Calculated properties

With r²SCAN+rVV10, we obtain for triclinic C6H15Cu6NS5 (P-1) an effective mass mn* for electrons 14° away from the a axis of 0.50 m_0, an electron effective mass along a direction 18° from the reciprocal axis c* of 0.58 m_0 and an effective mass mn* for electrons 25° away from [1−1−1] of 4.0 m_0.

Calculations on monoclinic Ni2Ru (C2/m) with r2SCAN yield a fractional change in magnetic moment per fractional change in volume of 3.79 and a bulk modulus B of 243 GPa.

With r²SCAN+rVV10, we obtain for Cs2Rb3TlCl6 (C2/m) a hole effective mass along the b axis of 6.2 m_0, a mh at 13° to [001] of 6.9 m_0 and a hole effective mass mh* at 13° from the (100) normal of 15 m_0.

Calculations on trigonal Ca2Rh12Si7 (P-3) with r2SCAN yield a ρλ along the worst axis of 26.1 ×10⁻¹⁶ Ω m².